Calculated properties

r2SCAN meta-GGA gives an O atom (bonded to 2 In and 1 Ga; 2.53 Å from the defect) at interstitial H (charge -1; as a hydroxyl; nearest metals Ga at 2.4 Å, Zn at 2.5 Å, Ga at 3.1 Å, Ga at 3.6 Å and Zn at 3.6 Å) in low-density amorphous InGaZnO₄ (5.24 g/cm³) (remark: not checked against measurements; a learned potential made the glass; it may ionize in a larger cell; metals trap two of the electrons, and in HSE06 such forms are almost never as stable as charge +1; includes a lasting rearrangement of the glass; without the cell's charged background, about 0.2 eV higher per unit of positive charge; with the core hole its sign may differ) an initial-state contribution to the O 1s binding energy shift from the average over O atoms in the defect-free film of -0.17 eV and a ΔEB(O 1s, initial state) with respect to the same site in the defect-free cell of -0.53 eV.